Simulation summary

rigid-ion Morse (force field) run on Ba₂ZrSnO₆ in P4/mmm, #123 finished: cell volume per atom = 14 Å³ per atom
r²SCAN run on PbGe11 in P3m1 finished: DOS within ~0.4 eV of E_F = 0.090 states/eV per atom, Hill-averaged shear modulus G_H = 43.75 GPa, polycrystalline Young's modulus (Hill) = 106.8 GPa, stiffness matrix element C11 = 127.7 GPa, stiffness matrix element C12 = 37.02 GPa, stiffness matrix element C13 = 23.40 GPa
GGA-PBEsol run on ScCuS2 in P3m1 finished: E_form = -1.3 eV per atom
GGA-PBEsol run on SnZrSi2O8 in I-4m2 finished: electron effective mass = 0.43 m_0
MACE-MPA-0+D3(BJ) (machine-learned potential) run on ordered Cd₀.₅Zn₀.₅S in P3m1, #156, (112̄0)-plane biaxial strain: +3% finished: energy difference ΔE with respect to the unstrained lattice = 13.10 meV per atom, average in-plane stress (tensile positive) = 3.156 GPa
r²SCAN run on Cu₃NbTe₂S₂ in Cmm2, #35, lattice fixed to that of Cu₃NbSe₂S₂ finished: hole effective mass m_h* harmonically averaged over directions = 0.410 m_0
DFT-LDA run on CsBa₂PI₂ in P6̄m2, #187, lattice fixed to that of CsBa₂PBr₂ finished: electron effective mass = 0.46 m_0
PBE0 run on spinel ZnCr2S4 in Fd-3m, -1.5% uniaxial strain along [001], other dimensions held finished: largest single-site spin moment (m_max) = 2.819 μ_B
r²SCAN run on Pb2CuH6 in I4/mmm finished: total DOS at the Fermi energy = 0.132 states/eV per atom
PET-MAD-S 1.6 (machine-learned potential) run on Zr₃Mo₂N₅ in R3̄m, #166, (0001)-plane biaxial strain: -1% finished: energy difference ΔE with respect to the unstrained lattice = 2.857 meV per atom, average in-plane stress (tensile positive) = -4.043 GPa
PET-OMat-S (machine-learned potential) run on NaFeMnO₄ in Imma, #74, [001] axis strained uniaxially by +1.5% finished: cell volume per atom = 12 Å³ per atom
GGA-PBEsol run on GeSiN₂O in Cc, #9, [010] axis strained uniaxially by -1% (remark: without LO-TO splitting) finished: highest phonon wavenumber at q = 0 (without LO–TO splitting) = 981 1/cm